Simulation summary

Task: estimate the r²SCAN+D3(BJ) result for Sr2GeO4 (Ama2).
Answer: E − E(P21/c) 61.86 meV/atom

Task: estimate the AM05 result for ferroelectric orthorhombic ZrO2 (remark: doubtful: it includes the strain energy of another functional's geometry).
Answer: E − E(P21/c) 21.55 meV/atom